SnPbO$_2$Se (P4/mmm) by SevenNet-l3i5 (machine-learned potential) => elastic constant C$_{44}$ 17.42 GPa
Zn$_3$HgMg$_2$S$_6$ (P3m1) by MACE-MPA-0+D3(BJ) (machine-learned potential) => elastic constant C$_{44}$ 18.05 GPa, isotropic Poisson ratio (VRH) 0.351, polycrystalline longitudinal sound velocity 4.824 km s⁻¹, S-wave velocity of the polycrystalline material 2.312 km s⁻¹, Debye temperature from elastic constants 278.4 K
AlTlPAs (R3m) by GGA-PBEsol => elastic constant C$_{44}$ 27.33 GPa, isotropic Poisson ratio (VRH) 0.284, polycrystalline longitudinal sound velocity 4.321 km s⁻¹, S-wave velocity of the polycrystalline material 2.372 km s⁻¹, Debye temperature from elastic constants 269.7 K
ordered GaTe$_{0.25}$Se$_{0.25}$S$_{0.5}$ (P3m1) by PET-OMat-S+D3(BJ) (machine-learned potential) => elastic constant C$_{44}$ 8.75 GPa, isotropic Poisson ratio (VRH) 0.255
Hf2FePt3 (R-3m) by MACE-MPA-0 (machine-learned potential) => elastic constant C$_{44}$ 69.87 GPa, isotropic Poisson ratio (VRH) 0.320, polycrystalline longitudinal sound velocity 4.469 km s⁻¹, S-wave velocity of the polycrystalline material 2.299 km s⁻¹, Debye temperature from elastic constants 299.9 K
TaSiC$_2$ (P3m1) by MACE-MPA-0 (machine-learned potential) => elastic constant C$_{44}$ 41.48 GPa, isotropic Poisson ratio (VRH) 0.356, polycrystalline longitudinal sound velocity 5.597 km s⁻¹, S-wave velocity of the polycrystalline material 2.644 km s⁻¹, Debye temperature from elastic constants 381.0 K
HfW2ZrN2 (P4mm) by SevenNet-0 (machine-learned potential) (remark: doubtful: it relaxed to a cell whose proportions differ from the given one's by over 8%) => elastic constant C$_{44}$ 48.56 GPa, isotropic Poisson ratio (VRH) 0.314, polycrystalline longitudinal sound velocity 3.825 km s⁻¹, S-wave velocity of the polycrystalline material 1.993 km s⁻¹, Debye temperature from elastic constants 275.9 K
TaPd$_3$ (I4/mmm), on the lattice of Pd3Cu by EAM (force field) => elastic constant C$_{44}$ 131.6 GPa, isotropic Poisson ratio (VRH) 0.416, polycrystalline longitudinal sound velocity 5.518 km s⁻¹, S-wave velocity of the polycrystalline material 2.095 km s⁻¹, Debye temperature from elastic constants 292.8 K